DFT results

r²SCAN gives the Zr_Y–O_i complex in cubic Y2O3 [Ia-3] (energetically preferred configuration in each charge state) (remark: not checked against measurements) a relaxation volume (charge +1, Fermi level at the valence band top) of 0.7 Å³, a relaxation volume (charge +1, Fermi level at the conduction band bottom) of 5.0 Å³, a slope of the formation energy with tensile biaxial strain in the (001) plane (charge +1, Fermi level at the valence band top, minimum over orientations) of -48 meV/%, a slope of the formation energy with tensile biaxial strain in the (001) plane (charge +1, Fermi level at the valence band top, maximum over orientations) of 30 meV/%, a slope of the formation energy with tensile strain under uniaxial stress along [110] (charge +1, Fermi level at the valence band top, minimum over orientations) of -65 meV/% and a slope of the formation energy with tensile strain under uniaxial stress along [110] (charge +1, Fermi level at the valence band top, maximum over orientations) of 42 meV/%. HSE06 gives the Ta_i defect in sapphire (Al2O3) (ground-state configuration along the migration path) (remark: a rival form or path lies close; not checked against measurements) a relaxation volume (charge +2, Fermi level at the valence band top) of 23.5 Å³ and a relaxation volume (charge +2, Fermi level at the conduction band bottom) of 39.9 Å³. HSE06 predicts that the Mg_Si–Cu_i complex in alpha-quartz SiO2 (energetically preferred configuration in each charge state) (remark: not checked against measurements) has a relaxation volume (charge -1, Fermi level at the valence band top) of 30.4 Å³, a relaxation volume (charge -1, Fermi level at the conduction band bottom) of 13.6 Å³, a slope of the formation energy with tensile biaxial strain in the (001) plane (charge -1, Fermi level at the valence band top) of -139 meV/%, a slope of the formation energy with tensile strain under uniaxial stress along [100] (charge -1, Fermi level at the valence band top, minimum over orientations) of -97 meV/% and a slope of the formation energy with tensile strain under uniaxial stress along [100] (charge -1, Fermi level at the valence band top, maximum over orientations) of -17 meV/%. HSE06 gives In on Hf's site next to S on O's site in monoclinic HfO2 [P21/c] (in its lowest form at each charge) (remark: not checked against measurements) a relaxation volume (charge -1, Fermi level at the valence band top) of 9.1 Å³, a relaxation volume (charge -1, Fermi level at the conduction band bottom) of 9.1 Å³, a slope of the formation energy with tensile biaxial strain in the (001) plane (charge -1, Fermi level at the valence band top) of -313 meV/% and a slope of the formation energy with tensile strain under uniaxial stress along [100] (charge -1, Fermi level at the valence band top) of -73 meV/%. PBEsol gives interstitial Sb in rhombohedral LaAlO3 [R-3c] (in the lowest form on its migration path) (remark: rough, as the host's stress is far from linear; a rival form or path lies close; not checked against measurements) a relaxation volume (charge +3, Fermi level at the valence band top) of 33.2 Å³ and a relaxation volume (charge +3, Fermi level at the conduction band bottom) of 29.7 Å³. r²SCAN gives the As_Si–Mg_Si complex in 4H-SiC (energetically preferred configuration in each charge state) (remark: not checked against measurements) a relaxation volume (charge 0) of 9.4 Å³, a slope of the formation energy with tensile biaxial strain in the (001) plane (charge 0) of -231 meV/%, a slope of the formation energy with tensile strain under uniaxial stress along [100] (charge 0, minimum over orientations) of -124 meV/% and a slope of the formation energy with tensile strain under uniaxial stress along [100] (charge 0, maximum over orientations) of -61 meV/%. DD-r2SCAN gives the Al_Ge–N_O complex in alpha-quartz GeO2 [P3121] (energetically preferred configuration in each charge state) (remark: not checked against measurements) a relaxation volume (charge 0) of 9.4 Å³. DD-r2SCAN gives La on Zr's site next to P on Si's site in ZrSiO4 [I41/amd] (in its lowest form at each charge) (remark: not checked against measurements) a relaxation volume (charge 0) of 15.5 Å³, a slope of the formation energy with tensile biaxial strain in the (001) plane (charge 0) of -357 meV/%, a slope of the formation energy with tensile strain under uniaxial stress along [100] (charge 0, minimum over orientations) of -172 meV/% and a slope of the formation energy with tensile strain under uniaxial stress along [100] (charge 0, maximum over orientations) of -168 meV/%. PBEsol predicts that the Zn_i defect in anatase (TiO2) (ground-state configuration along the migration path) (remark: not checked against measurements) has a relaxation volume (charge +2, Fermi level at the valence band top) of 8.0 Å³ and a relaxation volume (charge +2, Fermi level at the conduction band bottom) of 5.6 Å³. DD-r2SCAN predicts that the Al_Si–Al_Si complex in β-Si3N4 (energetically preferred configuration in each charge state) (remark: the pair may not be bound; not checked against measurements) has a relaxation volume (charge -2, Fermi level at the valence band top) of 9.5 Å³, a relaxation volume (charge -2, Fermi level at the conduction band bottom) of 5.0 Å³, a slope of the formation energy with tensile biaxial strain in the (001) plane (charge -2, Fermi level at the valence band top) of -199 meV/%, a slope of the formation energy with tensile strain under uniaxial stress along [100] (charge -2, Fermi level at the valence band top, minimum over orientations) of -74 meV/% and a slope of the formation energy with tensile strain under uniaxial stress along [100] (charge -2, Fermi level at the valence band top, maximum over orientations) of -43 meV/%. r²SCAN gives the Pt_Si–Na_i complex in diamond cubic Si [Fd-3m] (energetically preferred configuration in each charge state) (remark: the spin is unsure) a relaxation volume (charge +1, Fermi level at the valence band top) of 13.2 Å³, a relaxation volume (charge +1, Fermi level at the conduction band bottom) of 10.4 Å³, a slope of the formation energy with tensile biaxial strain in the (001) plane (charge +1, Fermi level at the valence band top, minimum over orientations) of -175 meV/%, a slope of the formation energy with tensile biaxial strain in the (001) plane (charge +1, Fermi level at the valence band top, maximum over orientations) of 24 meV/%, a slope of the formation energy with tensile strain under uniaxial stress along [110] (charge +1, Fermi level at the valence band top, minimum over orientations) of -118 meV/% and a slope of the formation energy with tensile strain under uniaxial stress along [110] (charge +1, Fermi level at the valence band top, maximum over orientations) of 11 meV/%. DD-r2SCAN predicts that the Fe_Ga–Li_i complex in monoclinic Ga2O3 (energetically preferred configuration in each charge state) (remark: not checked against measurements) has a relaxation volume (charge 0) of 9.7 Å³. DD-r2SCAN predicts that the Ir_Ga defect in wurtzite GaN (energetically preferred configuration in each charge state) (remark: not checked against measurements) has a relaxation volume (charge +1, Fermi level at the valence band top) of 4.1 Å³, a relaxation volume (charge +1, Fermi level at the conduction band bottom) of 10.1 Å³, a slope of the formation energy with tensile biaxial strain in the (001) plane (charge +1, Fermi level at the valence band top) of -165 meV/%, a slope of the formation energy with tensile strain under uniaxial stress along [100] (charge +1, Fermi level at the valence band top, minimum over orientations) of -67 meV/% and a slope of the formation energy with tensile strain under uniaxial stress along [100] (charge +1, Fermi level at the valence band top, maximum over orientations) of -33 meV/%. r²SCAN gives Cl trapped at a vacancy of N in TaN [P-6m2] (Cl next to 6 Ta and 8 N) (remark: rough, from a coarse k-mesh) a relaxation volume of 8.8 Å³. PBEsol gives the Pt_i defect in zincblende BAs (ground-state configuration along the migration path) (remark: not checked against measurements) a relaxation volume (charge 0) of 23.1 Å³. r²SCAN predicts that helium hopping between interstitial positions in TiAlN2 [I41/amd] (at the highest saddle for diffusion along [001], He next to 2 Al and 2 Ti and 3 N) (remark: rough, from a coarse k-mesh) has a relaxation volume of 7.2 Å³. r²SCAN gives argon hopping between interstitial positions in CoAl [Pm-3m] (highest-energy TS for 3D migration, Ar coordination: 3 Co + 2 Al) (remark: run without spin, though r2SCAN would give the crystal moments; rough, from a coarse k-mesh) a relaxation volume of 27.4 Å³. r²SCAN predicts that O trapped at a vacancy of Ni in NiSi2 [Fm-3m] (O next to 2 Si) (remark: rough, from a coarse k-mesh) has a relaxation volume of 3.6 Å³. r²SCAN predicts that Ir migration by the vacancy mechanism in IrAl [Pm-3m] (self-diffusion) has a relaxation volume (in the lowest state) of -5.7 Å³ and a relaxation volume (at the transition state) of 2.4 Å³. HSE06 predicts that the Ti_Zr–V_O complex in monoclinic ZrO2 (energetically preferred configuration in each charge state) (remark: not checked against measurements) has a relaxation volume (charge +1, Fermi level at the valence band top) of -3.5 Å³ and a relaxation volume (charge +1, Fermi level at the conduction band bottom) of -4.1 Å³. HSE06 predicts that the O_As–V_Al complex in zincblende AlAs [F-43m] (energetically preferred configuration in each charge state) (remark: not checked against measurements) has a relaxation volume (charge -2, Fermi level at the valence band top) of -34.1 Å³, a relaxation volume (charge -2, Fermi level at the conduction band bottom) of -27.4 Å³, a slope of the formation energy with tensile biaxial strain in the (001) plane (charge -2, Fermi level at the valence band top) of 169 meV/%, a slope of the formation energy with tensile strain under uniaxial stress along [110] (charge -2, Fermi level at the valence band top, minimum over orientations) of 51 meV/% and a slope of the formation energy with tensile strain under uniaxial stress along [110] (charge -2, Fermi level at the valence band top, maximum over orientations) of 114 meV/%. DD-r2SCAN predicts that the As_Ge–V_Ge complex in diamond-cubic Ge (energetically preferred configuration in each charge state) has a relaxation volume (charge 0) of -15.8 Å³, a slope of the formation energy with tensile biaxial strain in the (001) plane (charge 0, minimum over orientations) of 63 meV/%, a slope of the formation energy with tensile biaxial strain in the (001) plane (charge 0, maximum over orientations) of 158 meV/%, a slope of the formation energy with tensile strain under uniaxial stress along [110] (charge 0, minimum over orientations) of -2 meV/% and a slope of the formation energy with tensile strain under uniaxial stress along [110] (charge 0, maximum over orientations) of 156 meV/%. HSE06 gives the B_Si–Si_Hf complex in HfSiO4 [I41/amd] (energetically preferred configuration in each charge state) (remark: not checked against measurements) a relaxation volume (charge -1, Fermi level at the valence band top) of -13.9 Å³, a relaxation volume (charge -1, Fermi level at the conduction band bottom) of -17.8 Å³, a slope of the formation energy with tensile biaxial strain in the (001) plane (charge -1, Fermi level at the valence band top) of 389 meV/%, a slope of the formation energy with tensile strain under uniaxial stress along [100] (charge -1, Fermi level at the valence band top, minimum over orientations) of 126 meV/% and a slope of the formation energy with tensile strain under uniaxial stress along [100] (charge -1, Fermi level at the valence band top, maximum over orientations) of 244 meV/%.